First-principles data

- W3ZrS8 [P-6m2], fixed W3VS8 cell: BEEF-vdW DOS near EF (about ±0.4 eV) 0.148 states/eV per atom
- Ta5VPt2 [P-4m2], ferromagnetic (110) planes stacked antiferromagnetically: DFT-PBEsol DOS near EF (about ±0.4 eV) 1.052 states/eV per atom, maximum site-projected spin moment 0.000 Bohr magnetons, ΔE with respect to the FM-initialized state 15.56 meV per V atom
- TaSn3Se8 [P3m1]: DFT (LDA) (remark: doubtful: the average over energy may be far from the value at the Fermi level itself, and can even change the other way) DOS near EF (about ±0.4 eV) 0.239 states/eV per atom
- TaV2Mo2Si10 [I4/mmm]: optPBE-vdW DOS near EF (about ±0.4 eV) 0.294 states/eV per atom
- Ti5CuNi2 [P4/mmm]: DFT-PBEsol DOS near EF (about ±0.4 eV) 1.496 states/eV per atom, highest phonon frequency at q = 0 for the cell used in the calculation 280.4 cm-1, relative energy vs. I4/mmm ordering -1.213 meV atom⁻¹
- UMo2 [Cmcm]: DFT-PBEsol DOS near EF (about ±0.4 eV) 1.878 states/eV per atom
- Ti2V2SSe7 [P3m1]: DFT (LDA) DOS near EF (about ±0.4 eV) 0.546 states/eV per atom, spin polarization around the Fermi energy -12.39 %, maximum site-projected spin moment 0.774 Bohr magnetons
- Pd8CuAuIn6 [I4/mmm]: DFT-PBEsol DOS near EF (about ±0.4 eV) 0.349 states/eV per atom
- Si5Ge6C [Pm]: rMS-RPBEl DOS near EF (about ±0.4 eV) 0.058 states/eV per atom
- orthorhombic IrSi: DFT-r2SCAN DOS near EF (about ±0.4 eV) 0.415 states/eV per atom
- TiSn2NbSe8 [P3m1]: rVV10 DOS near EF (about ±0.4 eV) 0.387 states/eV per atom
- LaIrSi [P213], under 0.5 GPa: revTPSS DOS near EF (about ±0.4 eV) 0.400 states/eV per atom